Computed values

At the r2SCAN level, Mg$_3$MnScN$_4$ [P2/m, No. 10] shows a ρ of 3.53 g/cm³, an energy above the convex hull of competing phases of 93 meV/atom, a cohesive energy (E$_{coh}$) of 4.57 eV atom⁻¹ and a D(E$_F$) of 0.08 per eV per atom.